Calculated properties

crystal  case  functional  remark  result
neutral N atom interacting with a neutral Ar atom in vacuum  spin-polarized (unrestricted), lowest state found  scalar-relativistic r2SCAN  -  ⟨S^2⟩ at 0.35 Å separation 0.75; ⟨S^2⟩ at 0.4 Å separation 0.75; ⟨S^2⟩ at 0.45 Å separation 0.75; ⟨S^2⟩ at 0.5 Å separation 0.75; ⟨S^2⟩ at 0.6 Å separation 0.76; ⟨S^2⟩ at 0.7 Å separation 0.76
bare Ag(111)  ordered monolayer of the phosphonic acid C4H11O3P (R-PO(OH)2 → RPO3H* + ½ H2, R = butyl), 4.63 molecules per nm², 1 per cell  r2SCAN+rVV10 on rev-vdW-DF2 geometries  not checked against measurements  reaction energy per molecule relative to the uncoated surface and gas-phase molecules (negative = favorable) -1.59 eV; work function of the surface without the monolayer 4.53 eV